Computed values

HSE06 run on Hf2CoGe2 [P4/mbm], (100) surface, 9.3 Å film (remark: doubtful: it includes the strain energy of another functional's geometry) finished: surface energy = 1.80 J/m2
r2SCAN run on (110)-oriented Sc4CoCu3 surface [P4/mmm], 11.2-Å-thick slab (remark: doubtful) finished: surface energy = 1.50 J/m2
AM05 run on (100)-oriented Cu4Zn5 surface [I4/mmm], 7.9-Å-thick slab finished: surface energy = 2.17 J/m2
r2SCAN+SOC run on (11-20)-oriented NaLiZnTe2 surface [P3m1], 13.3-Å-thick slab (remark: doubtful: it includes the strain energy of another functional's geometry) finished: surface energy = 0.28 J/m2